Simulation summary

formula	symmetry	system	theory	remark	result
the aqueous cleavage of the Ti-N bond of Ti(OH)3-NHTi(OH)3 (a cluster model of the oxidised surface of a nitride of Ti) by H3PO4	-	3 further explicit waters, etchant at 1 mol/L, a path on which the metal first binds the new group	ωB97M-V/SMD//B3LYP-D4	this method missed its lab check; the change with temperature is unreliable; the metal has fewer neighbors than in many solids, so may react far more easily than its film; the metal may hold too few waters; ωB97M-V's barriers on metals are below measured ones; forms with a further bridge, which can be much lower, were left out	Gibbs free energy of activation ΔG‡ at 80 °C for the greatest climb from the reactants or any previously reached minimum 41.5 kJ/mol; base-10 logarithm of the per-bond Eyring rate in s⁻¹ at 80 °C and an etchant concentration of 1 mol L⁻¹ 6.7; Gibbs free energy of activation ΔG‡ at 160 °C for the greatest climb from the reactants or any previously reached minimum 42.2 kJ/mol; base-10 logarithm of the per-bond Eyring rate in s⁻¹ at 160 °C and an etchant concentration of 1 mol L⁻¹ 7.9
indium gallium zinc oxide	#160	Sb_Zn	HSE06 + a hydrogenic model with r2SCAN's band mass	the host's gap may be too narrow	donor level (0/+1) above Ev 3.01 eV; donor level (0/+1) below Ec 0.03 eV
the reaction 3 Ir(CH2CHCH2)(CO)3(g) + 5 SiH4(g) → Ir3Si5(s) + 3 CH3CHCH2(g) + 9 CO(g) + 17/2 H2(g)	-	-	ωB97M-V with measured sublimation enthalpies and rev-vdW-DF2's formation energy of the solid	this method missed its lab check	reaction enthalpy at 298 K -4.05 eV
the reaction Al(C2H5)2* + CuI* → Al(C2H5)2I* + Cu* on Al-terminated θ-CuAl2(001)	-	-	RPBE//rev-vdW-DF2	-	Ea relative to separately adsorbed reactants 0.74 eV